Simulation summary

* α-cristobalite GeO$_2$: r²SCAN (remark: doubtful) ΔE relative to P63/mmc -118.4 meV per atom
* cubic In1 S1 [Fm-3m]: DFT-LDA (remark: doubtful: it includes the strain energy of another functional's geometry) ΔE relative to P63/mmc 59.74 meV per atom
* w-BN [P63mc]: DFT-LDA ΔE relative to P63/mmc -45.15 meV per atom
* SiC [P-6m2]: PET-MAD-S 1.6 (machine-learned potential) (remark: doubtful: it includes the strain energy of another functional's geometry) ΔE relative to P63/mmc 877.9 meV per atom
* cubic Cu1 Se1 [Fm-3m]: PW91 (remark: doubtful: it includes the strain energy of another functional's geometry) ΔE relative to P63/mmc 70.99 meV per atom
* cubic BaZrO$_3$, starting from the Pm-3m structure: GGA-PBEsol ΔE relative to P63/mmc -65.00 meV per atom
* rock-salt AlN: GGA-PBE ΔE relative to P63/mmc 56.77 meV per atom
* anatase-type SnO$_2$: MACE-MPA-0 (machine-learned potential) ΔE relative to P63/mmc -393.5 meV per atom
* rhombohedral C [R-3m], starting from R-3m structure 2: rev-vdW-DF2 ΔE relative to P63/mmc 6.16 meV per atom
* trigonal S1 Zn1 [P3m1]: PBE+D3(BJ) ΔE relative to P63/mmc 74.26 meV per atom
* bcc Ag: EAM (force field) ΔE relative to P63/mmc 36.64 meV per atom